First-principles data

Calculations on the nitrogen-copper pair (N_O–Cu_i) in α-Al2O3 (R-3c, no. 167) (charge +3, spin 3/2, about C1 symmetry, nucleus: O with 4 Al at 1.85 to 1.98 Å, 2.58 Å from the atom with the most spin) with DD-PBE0 on HSE06 geometries yield a Fermi contact hyperfine coupling a_iso of ¹⁷O of -5.36 MHz, an axial component of the ¹⁷O hyperfine tensor, (A∥ − A_iso)/2 of -3.51 MHz, a ¹⁷O nuclear quadrupole coupling e²Qq/h of 2.68 MHz and a net spin within the atom's Voronoi cell of 0.055 electrons. Calculations on the gas-phase protolysis TaH2Cl3 + H2 → TaH3Cl2 + HCl with transition-state theory with Eckart tunneling on PBE0-D3(BJ)//ωB97X-D3(BJ) (remark: the same calculation in ωB97M-V missed its lab check on rates) yield a log10 k_HPL at 100 °C (k in cm³/molecule/s) of -29.5, a log10 k_HPL at 200 °C (k in cm³/molecule/s) of -25.6, a log10 k_HPL at 300 °C (k in cm³/molecule/s) of -23.1 and a log10 k_HPL at 400 °C (k in cm³/molecule/s) of -21.3. Calculations on an O atom (bonded to 1 In and 2 Ga; 3.87 Å from the defect) at interstitial H (charge +1; as a hydroxyl; nearest metals Ga at 2.5 Å, Ga at 2.6 Å, Ga at 2.8 Å, Ga at 2.9 Å and In at 3.1 Å) in In-Ga-O in the amorphous phase (In:Ga at. ratio 1:2) with r2SCAN (remark: such values missed their lab check; a learned potential made the glass; includes a lasting rearrangement of the glass) yield a ¹⁷O NMR quadrupolar coupling parameter C_Q of 3.89 MHz and a quadrupolar asymmetry parameter ηQ of 0.77. With HISS, we obtain for interstitial Pt in diamond cubic Si (Fd-3m) (net spin 1 μB at charge +1 and 0 μB at charge 0) a configuration-coordinate difference ΔQ between the q = +1 and q = 0 equilibrium geometries of 2.15 amu^½ Å and a maximum atomic displacement between charge states +1 and 0 of 0.15 angstrom. With rev-vdW-DF2, we obtain for SiH3Cl adsorbed on Ru/Si-terminated CsCl-type RuSi(110) precovered with 7.2 Cl per nm² (0.97 nm² cell) (remark: this method missed its lab check on clean surfaces; the layer rearranges into a higher form than its reference, and a lower one may exist) an adsorption energy ΔE_ads (exothermic negative) of -0.88 eV. Calculations on a free-standing (010) film of 6 cation layers cut from monoclinic (P21/c) Hf0.5Zr0.5O2 (Hf and Zr in alternate planes, at +3% biaxial strain, bare) with r2SCAN+rVV10 (remark: not checked against measurements) yield a mean cation q_Bader (cation layer 1 from the surface, two-face average) of 2.63 e, a mean cation q_Bader (cation layer 2 from the surface, two-face average) of 2.65 e and a mean cation q_Bader (cation layer 3 from the surface, two-face average) of 2.67 e. Calculations on SiH2I on Ni-terminated δ-Ni2Si(100) (b < a < c setting) with 13.4 Si nm⁻² preadsorbed (1.05 nm² surface supercell) with optB88-vdW//rev-vdW-DF2 (remark: the same calculation in rev-vdW-DF2 missed its lab check on clean surfaces; the surface itself rearranges) yield a formation energy w.r.t. SiH4(g) + HI(g) + H2(g) of -1.88 eV. Calculations on the band of the rock of CH3 bonded to Si (the higher in wavenumber of 2 such; 3 modes per cell) at the reacting site after the step O-H* + SiMe3(NMe2) → O-SiMe3* + HNMe2 on hydroxyl-terminated monoclinic HfO2(-111) with 2.3 terminal and 2.3 bridged OH per nm² (1.3 nm² supercell) with rev-vdW-DF2 (remark: not checked against measurements; the product may have lower forms) yield an absolute IR intensity A per cell (E-field perpendicular to the surface) of 5.1 km/mol. With LC-ωPBE-D3(BJ)/SMD//B3LYP-D4, we obtain for HCl + Si(OH)3(OGeF3) → Si(OH)4 + GeF3Cl (in water) (in pure water, 1 M undissociated molecules, continuum solvation only) (remark: checked against only a few measurements) a reaction Gibbs energy ΔrG at 25 °C of -16.8 kJ mol⁻¹. Calculations on SiH2(NEt2)2 adsorbed on bare Ti(0001) (coverage 0.64 per nm², reacted: split into SiC8H20N2 (on Ti) and 2 × H (on Ti), 1 Si-H and 1 C-H bonds opened) with r2SCAN+rVV10 (remark: the slab's magnetism is unchecked; the slab's magnetism is probably much exaggerated; some Bader basins are ill defined) yield a Bader charge of the adsorbate, summed over its original atoms of -2.92 e. With PBEsol, we obtain for Pca21-phase ZrO2 doped with 3.12% Y and 3.12% Gd (cation-site basis) and containing 1.56% compensating O vacancies (O-site basis) (0 GPa, one Zr30YGdO63 quasirandom supercell, spatially uniform +P to −P switching, cross-plane oxygen motion through Pbcm) (remark: not checked against measurements) a barrier height for polarization switching of 134.1 meV per formula unit, an E_reversed − E_initial (dopants fixed in place) of 2.4 meV per formula unit and a Ps = ΔP/2 along the c axis of 66.3 μC/cm2. Calculations on the homogeneous gas reaction in which IrCl(CO)3 oxidatively adds CH3OH to afford IrH(CH3O)Cl(CO)3 with PBE0-D3(BJ)//ωB97X-D3(BJ) (remark: the same calculation in ωB97M-V missed its lab check on activation energies) yield a ΔH‡ (298 K, singlet path, vs. separated reactants) of 167.5 kJ mol⁻¹.